{"compound": "amorphous InGaZnO4 with a low mass density of 5.53 g cm⁻³", "system": "In atom (bonded to 6 O; 3.60 Å from the defect) at an O vacancy holding two H (charge 0; as two H on metals; the missing O was bonded to 3 In and 1 Ga; nearest metals Ga at 1.9 Å, In at 2.3 Å, In at 2.4 Å, In at 2.8 Å and In at 3.6 Å)", "method": "HSE06 on r2SCAN geometries", "remark": "such values missed their lab check, which had only other elements; a learned potential made the glass; includes a lasting rearrangement of the glass; the sign means little, as η is near 1", "¹¹⁵In NMR quadrupolar coupling parameter C_Q [MHz]": 228}